clean Cu(111) compared with amorphous SiO₂ with an OH density of 4.1 nm⁻², initial uptake of (cyclopentadienyl)tris(dimethylamido)hafnium after the inhibitor benzenethiol (100 Pa; a full layer wherever it stays), precursor gas at 10 Pa
functional: transition-state theory on rev-vdW-DF2//r2SCAN+rVV10 (no better than guessing on published processes)
remark: this method missed its lab check on sticking probabilities; first steps on ideal surfaces, not a film's selectivity; one patch of a glass that a learned potential made; the limits are for a further step that takes 1 s or no time; the slab has a lower form; this approach missed its lab check on selectivity; uptake on Cu(111) is rough
lower bound on log10(r_uptake on Cu(111) / r_uptake on SiO₂) at 150 °C: -41.0
lower bound on log10(r_uptake on Cu(111) / r_uptake on SiO₂) at 250 °C: -34.4
upper limit of log10 of the uptake rate on Cu(111) over that on SiO₂ at 150 °C: -18.0
upper limit of log10 of the uptake rate on Cu(111) over that on SiO₂ at 250 °C: -15.8